Simulation summary

## decomposition of adsorbed CCHCO to adsorbed CHC and adsorbed CO on the Ni(111) surface
harmonic transition-state theory on r2SCAN+rVV10//rev-vdW-DF2 results
remark: the same calculation in rev-vdW-DF2 missed its lab check on barriers
log10 kf(200 °C) in s⁻¹: 8.0
log10 kf(300 °C) in s⁻¹: 9.0
log10 kf(400 °C) in s⁻¹: 9.8
base-10 logarithm of the per-site reverse rate constant in s⁻¹ at 300 °C and unit coverages: 0.2

## silanol-terminated alpha-cristobalite SiO2 (101) surface, 4.9 OH nm⁻², all single silanols, etch step (*NH)(*O)2SiF + HF(g) + H2O(g) → (*O)2SiF2···*NH2 + H2O(g) (HF adding across the Si-N back bond, with H2O as the proton's relay; NH in place of one of the site's O neighbours), 1.63 nm² cell
transition-state theory on rev-vdW-DF2//r2SCAN+rVV10 results
remark: r2SCAN+rVV10 missed its lab check on barriers
log10 of the rate coefficient in s⁻¹ for crossing the activation barrier from the adsorbed state, 25 °C: -3.6
log10 of the rate coefficient in s⁻¹ for crossing the activation barrier from the adsorbed state, 250 °C: 2.8
log10 of the rate coefficient in s⁻¹ for crossing the activation barrier from the adsorbed state, 600 °C: 6.2

## N on O's site in amorphous In-Ga-Zn oxide (In:Ga:Zn = 2:3:1), charge -1, as a nitride ion, with N bonded to Ga at 1.83 Å, Ga at 1.84 Å, In at 2.09 Å
r2SCAN results
remark: a learned potential made the glass
wavenumber of the highest harmonic normal mode of the defect in a frozen host: 809 cm⁻¹
AIM charge q(N) of that atom: -1.57 e

## gaseous Hf(OH)2, name: dihydroxohafnium
binary-encounter-Bethe (BEB) theory on Hartree-Fock orbitals with an ωB97M-V threshold results
remark: not checked against measurements; Hartree-Fock's electronic state may differ from DFT's
maximum total electron ionization cross section σ_max: 8.57 Å²
electron energy E_max at peak ionization cross section: 70 eV